Formula & Case & Method & Remark & Result \\
\hline
NH-decorated O vacancy near the interface of amorphous HfO$_2$ on a WSe$_2$ monolayer & 2.0 Å into the a-HfO$_2$ from interface 1 & r²SCAN+rVV10 & one site in one model; one charge is only metastable; the glass itself may hold the carrier; the passivant doesn't stay bonded at the defect; the same calculation in HSE06 missed its lab check & energy separation from the monolayer WSe$_2$ VBM up to the (0/-2) transition level 1.83 eV \\
N vacancy in the interfacial region of the h-BN/ML-WSe$_2$ stack & 1.9 Å into the h-BN from interface 1 & HSE06+D3(BJ) & one site in one model; one charge is only metastable; includes a wider rearrangement of the stack; this method missed its lab check & energy separation from the monolayer WSe$_2$ VBM up to the (0/-1) transition level 2.23 eV \\
missing oxygen atom with 2 added hydrogen atoms near the monolayer-WSe$_2$/amorphous-Al$_2$O$_3$ interface & 1.7 Å into the a-Al$_2$O$_3$ from interface 1 & TASK & one site in one model; includes a wider rearrangement of the stack; the same calculation in HSE06 missed its lab check & energy separation from the monolayer WSe$_2$ VBM up to the (+2/0) transition level 0.47 eV \\